Within HSE06 ΔSCF on r²SCAN+rVV10 geometries, a surface Hf atom (bonded to 6 O, and to Cl of the adsorbate; 1.8 Å below the adsorbate-free surface's top heavy atom) beside intact adsorbed SiMe2Cl2 on hydroxylated monoclinic HfO2(-111), with 2.3 terminal OH and 2.3 bridging OH per nm² (coverage 0.76 per nm²) (remark: its lab check passed, but had no case like this; partly dissociated, with a bond stretched by over 18%; its calibration, in a metal, may not carry over; at best metastable, as a reacted form is lower; less sure for a transition metal in a compound) is found to have a Hf 4f7/2 binding energy (referenced to the vacuum level of the adsorbate-free surface, calibrated to one measured line) of 21.40 eV.